Task: estimate the r²SCAN result for trigonal GaZn₂Au₂Cu (P-3m1).
Answer: magnetic moment 0.00 μB/atom

Q: What does RPBE give for a (001) slab of orthorhombic Zr₈Si₈Sb₃AsTe₄ (Cmm2) (slab: large)?
A: The ΔE_H (RPBE) is 0.02 eV, the E_ads of OH (RPBE) is 0.38 eV and the DFT-RPBE adsorption energy of atomic hydrogen minus that of OH is -0.36 eV.

Q: What does r²SCAN give for tetragonal Bi₂Pd₁₅Sr₃ (P4/mmm)?
A: The enthalpy of formation is -0.32 eV per atom.

Q: What does r²SCAN give for orthorhombic Co₅LaSi₃ (Cmcm)?
A: The modulus of rigidity is 64 GPa and the Young's modulus is 167 GPa.